Simulation summary

r²SCAN+rVV10 gives diamminenickel(II) chloride (C2/m, #12) a magnetization M of 0.0 Bohr magnetons per atom.